With PBEsol, we obtain for indium tantalate (InTaO4) (#63) a Debye temperature (elastic) of 308.6 K.

With PBEsol, we obtain for BaPbHgO2Cl2 (#8) a Debye temperature (elastic) of 169.4 K.

Calculations on Al4GeSb2Se (#121) (on the lattice of Ga4GeSb2Se) with PBEsol yield a Debye temperature (elastic) of 304.4 K.

With r2SCAN, we obtain for the Au-Ni-Ga compound Au4NiGa (#65) a Debye temperature (elastic) of 167.5 K.

With HSE06, we obtain for Y4AsP2Se (#10) a Debye temperature (elastic) of 399.6 K.

Calculations on ordered CdSe0.5Te0.5 (#31) with PBEsol yield a Debye temperature (elastic) of 169.5 K.

Calculations on Ag7Cu (Pmmm) with EAM (force field) yield a Debye temperature (elastic) of 230.8 K.

Calculations on Ba3Mg2Cu2As4 (P-3m1) with r2SCAN yield a Debye temperature (elastic) of 298.3 K.

With r2SCAN, we obtain for the Ca-Ni-Cu compound Ca2Ni2Cu (#71) a Debye temperature (elastic) of 330.0 K.

With PBEsol, we obtain for TaW2Ti4V2 (C2/m) a Debye temperature (elastic) of 329.9 K.

Calculations on the lithium niobium sulfide Li7Nb12S24 (#2) with r2SCAN yield a Debye temperature (elastic) of 397.2 K.

Calculations on TaMn2Ga (Fm-3m) with PBEsol yield a Debye temperature (elastic) of 426.9 K.